compound; symmetry; system; functional; remark; result
Sc2Ni2In; -; film, in (100) orientation,, with a thickness of about 7 Å, orientation given in the ordered crystal's own axes; PBEsol; -; workfunction 3.44 eV
cubic CrRh3; Pm-3m; Cu on the Cr site (Cu_Cr), substitution level 1/8; r2SCAN; doubtful: it includes the strain energy of another functional's geometry; ΔE_sub 0.82 eV
La3Ga2Ge4; C2/m; (001) surface, 8.5 Å film; HISS; -; density of states within about 0.2 eV of the Fermi energy 0.356 states/eV per atom
Zr2VSe6; -; neutral antisite vanadium on the Zr sublattice in a sheet, cell size N_atoms = 36; r2SCAN+D3(BJ)-ATM; -; "density of states within about 0.4 eV of the Fermi energy 0.374 states/eV per atom; spin polarization near the Fermi level 73.21 %; total spin magnetic moment of the cell 5.463 μ_B; highest spin magnetic moment among all atomic sites 1.486 μ_B"
CaInO2Cl; C2/m; (100) surface, 16.2 Å film; HISS; -; CBM depth below vacuum 3.67 eV
Cu2ZrS3; -; Se on the S site (Se_S) (next to 2 Cu and 2 Zr) in a sheet, substitution level 1/18; HSE12; -; ionisation energy 6.18 eV
tetragonal MgCo4Sn6; I-42m; (001)-oriented surface, 9.3-Å-thick slab; r2SCAN; -; surface energy σ 1.14 J/m2
Mn3Si2Te6; P-31c; neutral Mn vacancy (site 2 of 2), 44-atom cell, from the pure elements; PBEsol; not the ground state; energy of formation -0.25 eV
tetragonal LaYInGa; P4mm; (110)-oriented surface, 13.0-Å-thick slab; r2SCAN+SOC; -; density of states within about 0.2 eV of the Fermi energy 0.693 states/eV per atom
orthorhombic InAl2PSb2; Imm2; -; HSE06; -; CBM effective mass 0.21 m₀
Mg3BN3; P4/mmm; (110) surface, 10.9 Å film; optB88-vdW; -; CBM depth below vacuum 3.46 eV
Sb3Se4; -; sheet; LDA; doubtful; density of states within about 0.4 eV of the Fermi energy 0.368 states/eV per atom
Ti2NiSi2; P4/mbm; -; MACE-MPA-0 (machine-learned potential); -; volume 13.9 Å³/atom
Ca6S5; C2/m; Sb substituting for S (site 3 of 3), 1 in 15; r2SCAN+D3(BJ); -; "total spin magnetic moment of the cell 1 μ_B; highest spin magnetic moment among all atomic sites 0.030 μ_B"
hexagonal lanthana; -; Si on the O site (Si_O) (6-fold site), substitution level 1/18; r2SCAN; -; "total spin magnetic moment of the cell 2 μ_B; highest spin magnetic moment among all atomic sites 0.477 μ_B"
ScSeCl; -; neutral Sc vacancy (V_Sc) in a sheet, cell size N_atoms = 36; HSE12; doubtful; CBM depth below vacuum 6.19 eV
monoclinic SbAs2Se6; C2/c; -; PBEsol; -; shortest interatomic distance 2.393 angstrom
monoclinic CuClI; C2/m; free-standing 2D crystal, number of layers: 1; TM; -; calculated VBM–CBM gap 0.00 eV
orthorhombic ZrTa2MoS8; Pmm2; -; vdW-DF-C09; doubtful: it includes the strain energy of another functional's geometry; formation energy from the elements -1.41 eV/atom
rhombohedral Ba2Pd6SiP; R-3m; neutral P self-interstitial (P_i), cell size N_atoms = 30; r2SCAN; -; displacement d_max of the most displaced host atom 0.964 angstrom
trigonal LaCuS2; P3m1; (11-20)-oriented surface, 8.1-Å-thick slab; r2SCAN; -; CBM depth below vacuum 2.23 eV
chalcopyrite cadmium germanium phosphide; -; -; TPSSh; -; median optical transition energy 4.478 eV
MAX-phase Mo2GaC; -; (10-10)-oriented surface, 13.1-Å-thick slab; HSE06; -; workfunction 4.01 eV
tetragonal MgAg2I4; I-42m; -; r2SCAN; -; volume 38.0 Å³/atom
orthorhombic RbSb; P2_12_12_1; (001)-oriented surface, 12.7-Å-thick slab; sX-LDA; -; ionisation energy 2.47 eV
orthorhombic ordered Hg0.8Zn0.2Se0.4Te0.6; Imm2; (100)-oriented surface, 4.4-Å-thick slab; r2SCAN; -; ionisation energy 5.25 eV
YAlC; Cmcm; -; rMS-RPBEl; -; density of states within about 0.2 eV of the Fermi energy 0.126 states/eV per atom
orthorhombic BaZn2Si2O7; Cmcm; Sb on the Si site (Sb_Si), substitution level 1/4; HSE06; -; "lattice constant a 12.82 angstrom; cell length b 8.309 angstrom; lattice parameter c 6.646 angstrom; mean distance between the dopant and its 4 nearest neighbours 1.967 angstrom; relative change in volume per atom 4.248 %"
Ge2Si9C; Cm; neutral Si-on-Ge antisite (site 1 of 2), 48-atom cell, from the pure elements; HSE06; doubtful: it includes the strain energy of another functional's geometry; energy of formation -0.15 eV
hexagonal CaGa2As2; P6_3/mmc; In on the Ga site (In_Ga), substitution level 1/28; PBEsol; -; ΔE_sub 0.23 eV
GeO2; Pna21; (100) surface, 5.2 Å film; WC; -; CBM depth below vacuum 4.45 eV
monoclinic KTl2Br3; C2/m; Cl on the Br site (Cl_Br) (site 2 of 2), substitution level 1/15; AM05; doubtful: it includes the strain energy of another functional's geometry; ΔE_sub -0.21 eV